indium selenide In11Se16 [P-4m2] by r2SCAN → density ρ 5.63 g/cm3, energy above the convex hull of competing phases 21 meV per atom, cohesive energy 3.15 eV/atom, D(EF) 0.15 per eV per atom
cesium praseodymium cadmium telluride CsPrCdTe3 [Cmcm] by r2SCAN+rVV10 → density ρ 5.50 g/cm3, energy above the convex hull of competing phases -21 meV per atom; vs observed: density = 5.515 g/cm³ (orthorhombic, calculated from X-ray cell)
YPd4As2 [P42/mnm] by r2SCAN → density ρ 9.21 g/cm3, energy above the convex hull of competing phases 9 meV per atom, cohesive energy 4.52 eV/atom, D(EF) 0.47 per eV per atom
Ca-Cu-Zn compound Ca3Cu4Zn4 [I-43m] by r2SCAN → density ρ 5.07 g/cm3, energy above the convex hull of competing phases 26 meV per atom, cohesive energy 2.72 eV/atom, D(EF) 0.37 per eV per atom
LiNbO3-type ZnSnO3 [R3c] by r2SCAN → density ρ 6.84 g/cm3, energy above the convex hull of competing phases 32 meV per atom, cohesive energy 4.36 eV/atom
CsCl-type YRh by r2SCAN → density ρ 7.99 g/cm3, energy above the convex hull of competing phases -81 meV per atom, cohesive energy 5.65 eV/atom, D(EF) 0.44 per eV per atom
Al7BN8 [Cm] by r2SCAN → density ρ 3.30 g/cm3, energy above the convex hull of competing phases 136 meV per atom, cohesive energy 5.82 eV/atom
Sm-Rh-Sn compound SmRhSn [P-62m] by r2SCAN → density ρ 9.50 g/cm3, energy above the convex hull of competing phases -76 meV per atom, D(EF) 0.80 per eV per atom